| Crystal | System | Method | Remark | ΔH_rxn at 298 K [kJ/mol] |
|---|---|---|---|---|
| gas-phase ligand exchange Ir(acac)(cod) + SiH2Cl2 → Ir(cod)Cl + SiH2ClOC(CH3)(CHC(CH3)(O)) | acac: acetylacetonate, cod: 1,5-cyclooctadiene | PBE0-D3(BJ)//ωB97X-D3(BJ) | not checked against measurements | 78.2 |